{"compound": "Ba1 Cu2 F2 Se2 Sr1", "space_group": "P4mm, tetragonal", "system": "nitrogen replacing selenium (NSe), 1a site (0, 0, 0.5), most favorable growth conditions for the defect", "method": "r2SCAN with HSE06 band edges", "formation energy E_f of the defect with charge +1 for a Fermi level at the top of the valence band [eV]": 3.62, "formation energy E_f of the defect with charge 0 for a Fermi level at the top of the valence band [eV]": 3.96, "formation energy E_f of the defect with charge -1 for a Fermi level at the top of the valence band [eV]": 5.03}
{"compound": "Cu1 Mg3 Pt1 Rh1 Y3", "space_group": "P-6, hexagonal", "system": "(11-20) facet, outermost layer Mg, subsurface 2 Y", "method": "r2SCAN", "work function Φ [eV]": 3.11}